compound  method  remark  result
I-42d AgAlSe2(110) on R-3m YOF(0001)  r²SCAN+rVV10  -  work of separation 0.592 J/m²; shortest distance across 1.72 Å; interface dipole 1.49 eV
P4/nmm ThOS(001) on F-43m AlAs(100)  r²SCAN+rVV10  -  work of separation 1.24 J/m²; shortest distance across 2.46 Å; interface dipole -0.679 eV
praseodymium oxybromide (001) (P4/nmm) on cuprous oxide (110) (Pn-3m)  r²SCAN+rVV10  -  work of separation 0.540 J/m²; shortest distance across 2.37 Å; interface dipole -0.877 eV
gold(111) (Fm-3m) on scandium tantalate (110) (P2/c), coincidence cell 2  r²SCAN+rVV10  this method failed a lab check: work of separation  work of separation 0.643 J/m²
sodium iodide (100) (Fm-3m) on silicon(100) (Fd-3m), coincidence cell 4  r²SCAN+rVV10  -  work of separation 0.401 J/m²; shortest distance across 2.79 Å; interface dipole -1.33 eV
Pt(001) on TeO2(101) (paratellurite structure)  r²SCAN+rVV10  this method failed a lab check: a work of adhesion's change between two substrates  work of separation 1.01 J/m²; work of adhesion (at most twice the metal's surface energy) 1.01 J/m²; contact angle 127 degrees
FeAl₃Si₂(001) (Pbcn) on copper cadmium germanium selenide (001) (I-42m)  r²SCAN+rVV10  this method failed a lab check: work of separation  work of separation 1.72 J/m²
rhodium(001)–tantalum pentoxide (100) interface  r²SCAN+rVV10  this method failed a lab check: a work of adhesion's change between two substrates  work of separation 1.67 J/m²; work of adhesion (at most twice the metal's surface energy) 1.67 J/m²; contact angle 117 degrees